- monoclinic HfO2, Sn(Hf)–W(Hf) pair, charge +1, spin 1/2, about C1 symmetry, nucleus: W with 7 O at 1.93 to 2.21 Å, part of the defect and with the most spin: PBEsol on HSE06 geometries ∫(ρ↑ − ρ↓) dV over the atom's Voronoi cell 0.677 electrons